According to PET-OMat-S (machine-learned potential), the (11-20) surface of CrZrCN in R3m (4.7 Å film) (remark: not the ground state) has a surface energy of 2.3 J/m².